ωB97M-V//r²SCAN+rVV10 predicts that the reaction O-[C4H12NSi]* + MoCp2H2 → O-MoH(C5H5)2* + [C4H12NSi]H (MoCp2H2 = bis(cyclopentadienyl)dihydridomolybdenum) at a full inhibitor layer of bis(dimethylamino)dimethylsilane (bound by SiMe2(NMe2)2 + H* → SiC4H12N* + C2H7N; 2.1 per nm²), less one molecule per cell, on amorphous SiO2 with 4.1 OH per nm² (1.45 nm² cell) (remark: not checked against measurements; an unconfirmed saddle; one patch of a glass that a learned potential made; the reference layer relaxed to a lower form; the slab has a lower form) has an energy of the transition state with respect to the separated reactants of 2.27 eV and a barrier height measured from the adsorbed state of 3.15 eV.
optB88-vdW//r²SCAN+rVV10 predicts that the reaction [C2H3O2]* + Ru(C6H6)(chd) → [C2H3O2]Ru(C6H6)* + chd (Ru(C6H6)(chd) = (benzene)(1,3-cyclohexadiene)ruthenium) at a full inhibitor layer of acetic acid (bound by AcOH → C2H3O2* + ½ H2; 7.6 per nm²), less one molecule per cell, on bare Ru(0001) (1.57 nm² cell) (remark: not checked against measurements; from a constrained structure, not a true saddle) has an energy of the transition state with respect to the separated reactants of 2.09 eV and a barrier height measured from the adsorbed state of 2.76 eV.
optB88-vdW//r²SCAN+rVV10 gives the reaction Ru(EtCp)(NC4H4) → Ru(EtCp)* + NC4H4* (Ru(EtCp)(NC4H4) = (ethylcyclopentadienyl)(pyrrolyl)ruthenium) on clean (110) facet of W (1.13 nm² periodic slab model) (remark: r2SCAN+rVV10 missed its lab check on barriers; a higher saddle may lie on the way) an energy of the transition state with respect to the separated reactants of -3.79 eV.
r²SCAN+rVV10 gives the reaction O-H* + HfCp2Cl2 → O-Hf(C5H5)2Cl* + HCl (HfCp2Cl2 = dichlorobis(cyclopentadienyl)hafnium) at a full inhibitor layer of acetylacetone (enol) (bound by Hacac + OH* → C5H7O2* + H2O; 3.3 per nm²) on a-HfO2 slab with 6.7 surface OH per nm² (1.19 nm² periodic slab model) (remark: not checked against measurements; from a constrained structure, not a true saddle; one patch of a glass that a learned potential made) an energy of the transition state with respect to the separated reactants of 2.87 eV, a barrier height measured from the adsorbed state of 3.55 eV and an inhibitor-induced shift in transition-state energy (inhibited minus uninhibited surface, each at its best site) of 3.42 eV.
rev-vdW-DF2//r²SCAN+rVV10 gives the reaction N-H* + MoO2Cl2 → N-MoO2Cl* + HCl at a full inhibitor layer of 1,2-ethanedithiol (bound by ethanedithiol + NH2* → C2H5S2* + NH3; 3.4 per nm²), less one molecule per cell, on a-Si3N4 slab terminated by NH2 (4.3 nm⁻²) and NH (4.3 nm⁻²) (1.16 nm² periodic slab model) (remark: not checked against measurements; an unconfirmed saddle; its edge-sharing tetrahedra may be unusually reactive; one patch of a glass that a learned potential made; the reference layer relaxed to a lower form; the slab has a lower form) an energy of the transition state with respect to the separated reactants of 0.30 eV and a barrier height measured from the adsorbed state of 0.98 eV.
optB88-vdW//r²SCAN+rVV10 predicts that the reaction HfCp(NMe2)3 → C11H22HfN3* + H* (by C-H scission; HfCp(NMe2)3 = (cyclopentadienyl)tris(dimethylamido)hafnium) at a full inhibitor layer of iodoethane (bound by EtI → C2H5* + I*; 2.7 per nm²), less one molecule per cell, on clean (111) facet of Cu (1.48 nm² periodic slab model) (remark: not checked against measurements) has an energy of the transition state with respect to the separated reactants of -0.49 eV, a barrier height measured from the adsorbed state of 0.75 eV and an inhibitor-induced shift in transition-state energy (inhibited minus uninhibited surface, each at its best site) of 0.04 eV.
ωB97M-V//r²SCAN+rVV10 gives the reaction O-[C3H9Si]* + GaCl3 → O-GaCl2* + [C3H9Si]Cl at a full inhibitor layer of (dimethylamino)trimethylsilane (bound by SiMe3(NMe2) + H* → SiC3H9* + C2H7N; 2.7 per nm²), less one molecule per cell, on a-Al2O3 slab with 7.2 surface OH per nm² (1.11 nm² periodic slab model) (remark: not checked against measurements; one patch of a glass that a learned potential made; the slab has a lower form) an energy of the transition state with respect to the separated reactants of -0.23 eV, a barrier height measured from the adsorbed state of 1.98 eV, a reaction energy from the separated reactants to the adsorbed products of -0.44 eV and a ΔE_rxn (separated reactants → separated products) of -0.14 eV.
optB88-vdW//r²SCAN+rVV10 predicts that the reaction [C6H13S]* + MoCl5 → Cl* + [C6H13S]MoCl4 at a full inhibitor layer of hexanethiol (bound by HexSH → C6H13S* + ½ H2; 5.6 per nm²), less one molecule per cell, on bare TiN(100) surface (1.78 nm² periodic slab model) (remark: not checked against measurements; from a constrained structure, not a true saddle; the products lie above the transition state) has an energy of the transition state with respect to the separated reactants of -0.45 eV.